First-principles data

1. Fr2Li2P2S6 [C2/m]: r²SCAN + SOC spin splitting ΔE_VB 0.00 meV, valence-band spin-splitting coefficient α 0.00 eV Å, magnitude of the conduction-band spin splitting 0.00 meV, spin-splitting strength α in the conduction band 0.00 eV Å
2. monoclinic PbRb2S4U [P2/m]: r²SCAN+rVV10 electron DOS effective mass 4.4 m_0, N_c at 300 K 2.3e+20 cm⁻³, E(next same-spin CB) − E(lowest CB) 0.07 eV, hole effective mass 2.6 m_0, m_dh* 5.4 m_0, effective density of states at the valence band edge at 300 K 3.1e+20 cm⁻³
3. tetragonal FeLaSi [P4/nmm]: r²SCAN magnetic moment per atom 0.0 Bohr magnetons per atom
4. cubic Al16Hf6Pt7 [Fm-3m]: r²SCAN Im ε_inter at ħω = 0.5 eV 43, Im ε_inter at ħω = 0.75 eV 23, Im ε_inter at ħω = 1 eV 24, Im ε_inter at ħω = 1.25 eV 15, Im ε_inter at ħω = 1.5 eV 17, Im ε_inter at ħω = 2 eV 16